Simulation summary

Task: estimate the r²SCAN result for the polar Pca2₁ phase of Hf₀.₅Zr₀.₅O₂ with 12.5 cat.% Ga and 12.5 cat.% Ta (0 GPa, Hf₁₂Zr₁₂Ga₄Ta₄O₆₄ quasirandom supercell, single configuration, single domain, 1-axis on the long axis, 3-axis on the polarization vector as defined from cubic fluorite) (remark: not checked against measurements; the polar phase is strongly distorted).
Answer: elastic constant C44 69 GPa, elastic constant C55 30 GPa and elastic constant C66 76 GPa

Q: What does TASK on r2SCAN geometries give for InP (F-43m) with S on 3.12% of the P sites (6.1×10²⁰ cm⁻³) (periodic array of neutral dopants, at the undoped r2SCAN+rVV10 lattice, no spin-orbit coupling) (remark: the same calculation in HSE06 missed its lab check)?
A: The rise of the absorption edge (undoped host with as many electrons in rigid bands) is 0.810 eV, the optical effective mass (undoped host with as many electrons in rigid bands) is 0.282 m_e and the unscreened plasma energy (undoped host with as many electrons in rigid bands) is 1.73 eV.

Q: What does r²SCAN give for the C11b WSi2(110) / 7 atomic planes of N-terminated rock-salt TiN(111) / C11b WSi2(110) junction (listed from the bottom up, matched at 3:7:3 surface cells, strained by up to 1%, each crystal's close-packed rows turned from the last one's by 19° then 19°) (remark: this method missed its lab check; an idealized interface)?
A: The work of adhesion (between the TiN and the upper WSi2) is 2.51 J/m².

Q: What does B2GP-PLYP-D3(BJ)//ωB97X-D3(BJ) give for the gas-phase ion-pair formation e⁻ + SiPhCl3 → SiCl3⁻ + Ph⁺ + e⁻ (remark: not checked against measurements)?
A: The thermochemical threshold energy at 0 K is 9.74 eV.

Q: What does RPBE//r2SCAN+rVV10 give for the etch step (*O)2SiF(OH) + HF(g) → (*O)2SiF2 + H2O(g) (HF replacing OH) on a-SiO₂ with 4.1 OH/nm² (Si site, starting bonds (Å): F 1.59, O 1.59, O 1.61, O 1.63, cell 1.45 nm²) (remark: not checked against measurements; one patch of a glass that a learned potential made; one site of one small amorphous model; the reference surface relaxed to a lower form; the surface is metastable, as it has a lower form)?
A: The adsorption energy before reaction (negative if bound) is -0.19 eV, the reaction energy (from the separated reactants to the separated products) is -0.17 eV, the reaction energy (from the separated reactants to the adsorbed products, before desorption) is -0.10 eV and the desorption energy of the gaseous product is -0.07 eV.

Task: estimate the r²SCAN result for S on Si's site next to interstitial O in diamond cubic Si (Fd-3m) (charge +2, Cs symmetry, atom: the defect's O, with 2 Si as neighbours).
Answer: single-atom (Einstein) wavenumber (stiffest axis, with all other atoms held) 993 cm-1, single-atom (Einstein) wavenumber (middle axis, with all other atoms held) 279 cm-1 and single-atom (Einstein) wavenumber (softest axis, with all other atoms held) 164 cm-1

Task: estimate the one-shot HSE06 on r2SCAN+rVV10 orbitals and geometries result for an unsupported 8-cation-layer (011) slab cleaved from ferroelectric o-ZrO₂ (Pca21) (polarization along c, NH₃ adsorbed on both sides, 3 per side per 38 Å² surface cell) (remark: not checked against measurements; it may have no barrier to the lower form; some molecules are loosely bound and turn easily; sensitive to the arrangement of H; only metastable; the k-mesh can miss a band edge).
Answer: electron affinity (from the bulk band edge, polarization's positive face) 0.02 eV and electron affinity (from the bulk band edge, polarization's negative face) 0.85 eV

Q: What does PBE0-D3(BJ)//ωB97X-D3(BJ) give for the gas-phase dissociation B(CH2SiMe3)Cl2 → BCl2 + CH2SiMe3 (remark: not checked against measurements)?
A: The bond dissociation energy at 0 K is 4.54 eV.

Q: What does PBEsol give for zinc blende GaN with In on 41.7% of the cation sites (stress-free, one quasi-random Ga28In20N48 cell) (remark: not checked against measurements)?
A: The energy relative to the wurtzite phase is 5.3 meV per formula unit.

Task: estimate the transition-state theory on optB88-vdW//r2SCAN+rVV10 (no better than guessing on published processes) result for the initial uptake of HfCl4 after the inhibitor butanal (100 Pa; a full layer wherever it stays) on bare TiSi₂(001) (C54 phase) vs OH-terminated amorphous SiO₂ (4.1 groups/nm²) (precursor supplied at 10 Pa) (remark: r2SCAN+rVV10 missed its lab check on sticking probabilities; first steps on ideal surfaces, not a film's selectivity; one patch of a glass that a learned potential made; the slab has a lower form; this approach missed its lab check on selectivity; uptake on TiSi2(001) may be too low).
Answer: log10 of the uptake rate on TiSi2(001) over that on SiO2 (150 °C) 0.0

Q: What does HSE06 on r2SCAN geometries give for an O atom (bonded to 1 In and 2 Ga at 1.85 to 2.16 Å) in amorphous In-Ga oxide (In:Ga = 1:5) (defect-free, quenched sample 2) (remark: such values missed their lab check; a learned potential made the glass)?
A: The quadrupole coupling C_Q of ¹⁷O is 5.86 MHz.

Q: What does r2SCAN+rVV10 give for SiMe3(NHSiMe3) adsorbed on a free monolayer of h-BN (non-dissociative adsorption, θ = 0.74 nm⁻²)?
A: The net Bader charge on the adsorbate is 0.00 e and the vacuum level shift on adsorption is -0.14 eV.

Task: estimate the PBEsol on r2SCAN+rVV10 geometries result for Ti-site-substituted SrTiO₃ in the perovskite structure (1 Hf per 4 f.u.) (P4 phase, (001) film, biaxial strain of -2%, a ≤ b in pseudocubic notation) (remark: not checked against measurements; for one orientation of the dopants).
Answer: mean Born effective charge of Ti along a 6.91 e, mean Born effective charge of Ti along b 6.91 e, mean Born effective charge of Ti along c 5.89 e, mean Born effective charge of O along a -3.09 e, mean Born effective charge of O along b -3.09 e and mean Born effective charge of O along c -2.88 e

Task: estimate the r2SCAN+rVV10 result for the reaction MoCl5 → MoCl4* + Cl* (dissociative adsorption) on bare Cu(111) (0.88 nm² cell) (remark: not checked against measurements).
Answer: adsorption energy before reaction (negative if bound) -3.83 eV, reaction energy (from the separated reactants to the product) -4.15 eV and reaction energy (from the separated reactants to the product, at the best site found) -4.22 eV

Task: estimate the r2SCAN+rVV10 result for polar orthorhombic (Pca21) ZrO2 with Gd on 6.25% of the cation sites and compensating vacancies on 1.56% of the O sites ((001) film at +1% biaxial strain, one quasi-random Zr30Gd2O63 cell, uniform polarization reversal through the tetragonal structure) (remark: this method missed its lab check; real films switch at far lower fields).
Answer: intrinsic coercive field from the path's steepest slope (forward) 6.1 MV/cm and intrinsic coercive field from the path's steepest slope (backward) 4.4 MV/cm

Q: What does harmonic transition-state theory on rev-vdW-DF2 give for the reaction SiH2I2* → SiHI2* + H* on Si-terminated hexagonal MoSi2(10-11) (remark: this method missed its lab check on barriers; the saddle is mainly another motion than the bond's breaking; further bonds break past the saddle)?
A: The log10 of the forward rate constant in s⁻¹ (200 °C) is 10.5, the log10 of the forward rate constant in s⁻¹ (300 °C) is 10.8, the log10 of the forward rate constant in s⁻¹ (400 °C) is 11.0 and the log10 of the reaction probability per collision from the gas (300 °C) is -0.8.

Task: estimate the BEEF-vdW on rev-vdW-DF2 geometries result for an ordered monolayer of the sulfonic acid C18H38O3S (R-SO3H → RSO3* + ½ H2, R = octadecyl) on clean Ru(0001) (3.97 molecules per square nanometre, with 1 in the computational cell) (remark: not checked against measurements).
Answer: reaction energy per molecule (from the uncoated surface and the gas, negative if favourable) -2.52 eV and work function of the uncoated surface 5.23 eV

Task: estimate the r²SCAN result for an O atom (bonded to 3 In and 1 Ga; 2.55 Å from the defect) at interstitial H (charge -1; as H on metal; nearest metals In at 1.9 Å, Zn at 2.1 Å, Ga at 2.1 Å, Zn at 2.3 Å and In at 3.1 Å) in InGaZnO₄ in the amorphous phase (remark: not checked against measurements; a learned potential made the glass; usually not the lowest form at this charge; without the cell's charged background, about 0.2 eV higher per unit of positive charge; with the core hole its sign may differ).
Answer: initial-state O 1s binding-energy shift (relative to its element's mean in the defect-free film) -0.16 eV and initial-state O 1s binding-energy shift (relative to the same atom without the defect) -0.23 eV

Q: What does scalar-relativistic LDA give for an isolated pair of neutral K and Ni atoms (lowest electronic state found, relative to the separate atoms) (remark: not checked against measurements)?
A: The interaction energy (0.5 Å apart) is 1006.0 eV, the interaction energy (0.6 Å apart) is 534.0 eV, the interaction energy (0.7 Å apart) is 289.3 eV, the interaction energy (0.8 Å apart) is 165.3 eV, the interaction energy (0.9 Å apart) is 98.99 eV and the interaction energy (1 Å apart) is 60.70 eV.

Q: What does PBEsol give for the band of the bend of CH bonded to three C (the higher in wavenumber of 2 such; 24 modes per cell) on diamond(100)-(2×1), with one H on each dimer atom (1.0 nm² cell) (remark: not checked against measurements)?
A: The infrared intensity (per cell, field normal to the surface) is 0.0 km/mol.

Task: estimate the ωB97X-D3(BJ) result for gas-phase protolytic ligand exchange between TiBr₄ and CH₃CH(CH₃)OH forming Ti(CH₃CH(CH₃)O)Br₃ and HBr.
Answer: activation entropy at 298 K and 1 bar (from separated reactants, singlet path) -165.4 J/(mol K) and zero-point contribution to the activation enthalpy (from separated reactants, singlet path) -12.5 kJ/mol

Q: What does B3LYP-D4/C-PCM with no outer waters give for [SiO(H₂SiO₄)(H₃SiO₄)(OH)]2− in water (tetrahedral, singlet, ligand bound by 2 O, protonated at O ×5; ligand, in any protonation state: silicate)?
A: The O-H bond length of the most positive H is 0.969 Å, the zero-point energy is 270.7 kJ/mol and the coordination number of Si is 4.

Task: estimate the DD-PBE0 on HSE06 geometries result for a Fe-for-Si substitution in beta-trisilicon tetranitride (charge +1, spin 5/2, about Cs symmetry, nucleus: Si with 4 N at 1.72 to 1.76 Å, 3.17 Å from the atom with the most spin) (remark: a state with opposed spins is lower; not HSE06's ground state).
Answer: net spin on the atom (in its Voronoi cell) 0.006 electrons

Q: What does CCSD(T)//ωB97X-D3(BJ) give for the gas-phase dissociative electron attachment e⁻ + RuEt → Ru⁻ + C2H5 (remark: not checked against measurements; a species has a lower, rearranged form; an atom's spin-orbit lowering may be too small)?
A: The thermochemical threshold energy at 0 K is 1.08 eV.

Task: estimate the rev-vdW-DF2 result for the reaction CCHCHCHC* → CHCHCHC* + C* on Ni/Si-terminated NiSi(010) (axes b < a < c).
Answer: C-C distance in the transition state (breaking bond) 2.21 Å, magnitude of the transition state's imaginary frequency (rigid slab) 258 cm-1, net Bader charge on the adsorbate in the transition state -3.60 e and zero-point correction to the forward barrier -0.09 eV

Q: What does HSE06 + Boltzmann transport with a constant mean free path give for monoclinic tantalum trisulphide (No. 11) (r²SCAN geometry, b < a < c setting) (remark: the same calculation in r2SCAN missed its lab check; without dispersion, so weakly bound layers or chains may lie too far apart; a component's sign depends on the scattering that is assumed; so anisotropic that a polycrystal's value can lie far from the mean; numerically unsure, as it hardly conducts in one direction)?
A: The ordinary weak-field Hall coefficient at 295 K (negative if electron-like) (averaged over directions) is -28.7 ×10⁻¹⁰ m³/C.

Task: estimate the r2SCAN+rVV10 result for the ligand transfer F* + SiCl2(CH3)2 → Cl* + SiFCl(CH3)2, which hands Cl to a top Sn atom (originally bonded to 6 F) on SnF₄ surface with (001) orientation (1.65 nm² surface cell) (remark: not checked against measurements).
Answer: adsorption energy before reaction (negative if bound) -0.40 eV, reaction energy (from the separated reactants to the separated products) -0.77 eV, reaction energy (from the separated reactants to the adsorbed products, before desorption) -1.25 eV and desorption energy of the gaseous product 0.48 eV

Q: What does LAK on r2SCAN geometries give for an O atom (bonded to 3 Ga; 3.98 Å from the defect) at an O vacancy holding two H (charge 0; as two H on metals; the missing O was bonded to 4 Ga; nearest metals Ga at 1.8 Å, Ga at 2.1 Å, Ga at 2.2 Å, Ga at 2.3 Å and Ga at 3.2 Å) in Ga₂O₃ in the amorphous phase (remark: such values missed their lab check; a learned potential made the glass)?
A: The quadrupole coupling C_Q of ¹⁷O is 5.09 MHz.

Task: estimate the DD-RSH-CAM result for a Zr-for-La substitution in hexagonal lanthanum sesquioxide (remark: this charge state isn't settled).
Answer: distance from the Zr atom to its nearest neighbour, O (charge +1) 2.02 Å, displacement of the Zr atom from the lattice site (charge +1) 0.25 Å, distance from the Zr atom to its nearest neighbour, O (charge -1) 2.04 Å and displacement of the Zr atom from the lattice site (charge -1) 0.52 Å

Q: What does RPBE//rev-vdW-DF2 give for splitting of CCHC(O)CCHC* into co-products CCHC(C)O* and CHC* on the (110) face of molybdenum (remark: not checked against measurements)?
A: The reaction energy (each species adsorbed separately) is -0.57 eV.

Q: What does r2SCAN+rVV10 give for a surface O atom (bonded to Hf, and to Hf of the adsorbate; accepting an H bond from O; level with the adsorbate-free surface's top heavy atom) beside the adsorbed product of the step O-Hf(NMe2)3* → O-Hf(NMe2)(NMeCH2)* + HNMe2 (earlier: Hf(NMe2)4 binds at O-H and loses NMe2 as HNMe2) on surface-hydroxylated m-HfO₂(-111) (2.3 OH_t and 2.3 OH_br per nm²) (adsorbed at a surface density of 0.76 × 10¹⁴ per cm²) (remark: the product may have lower forms)?
A: The bond length O-Hf is 2.04 Å, the bond length O-Hf (to the adsorbate) is 1.92 Å and the hydrogen-bond length from H to its acceptor (accepted from O) is 2.02 Å.

Task: estimate the LDA on r2SCAN+rVV10 geometries result for an unsupported (001) nanosheet of 5 cation layers taken from the Pbcn polymorph of GeO₂ (isostructural with α-PbO₂) (indices in the a, b, c = 4.3, 5.3, 4.8 Å setting, adsorbate-free) (remark: not checked against measurements).
Answer: surface energy (mean of both faces) 1.6 J/m2, energy relative to the bulk rutile (P42/mnm) phase 536.7 meV per cation, energy of the crystal that it was cut from relative to the bulk rutile (P42/mnm) phase 91.3 meV per cation and magnitude of the difference between its faces' vacuum levels 0.00 eV